- SrGeSe$_{2}$ (space group C2/c, No. 15): r²SCAN+rVV10 b-axis hole effective mass 0.61 mₑ, m* of holes at 6° from the a-axis 0.75 mₑ, hole effective mass at 6 degrees from the direction perpendicular to the ab plane 3.2 mₑ
- Ag2TiF6 (space group P42/mnm): r²SCAN+SOC valence-band spin-splitting energy 0.00 meV, linear-in-k valence-band spin-splitting parameter 0.00 eV Å, magnitude of the conduction-band spin splitting 0.00 meV, coefficient α of the linear-in-k spin splitting in the conduction band 0.00 eV Å